Computed values

| Crystal | Space group | Case | Functional | Result |
|---|---|---|---|---|
| Na<sub>2</sub>Li<sub>2</sub>TeSe | R3m, no. 160 | - | PBEsol | energy of formation -0.99 eV/atom |
| MnRu<sub>2</sub>Al | I4/mmm, no. 139 | (001)-plane biaxial strain: -1% | PET-OMat-S (machine-learned potential) | volume 13.1 Å³/atom |
| Ga<sub>4</sub>As<sub>3</sub>Bi | Pmm2, no. 25 | - | PBE+D3(BJ) | density of states within about 0.2 eV of the Fermi level 0.015 states/eV per atom |
| KScO<sub>2</sub> | R-3m, no. 166 | -1.5% strain applied along the [1-100] axis | PET-MAD-S 1.6 (machine-learned potential) | energy relative to the unstrained cell 1.910 meV/atom; uniaxial stress, positive in tension -3.047 GPa |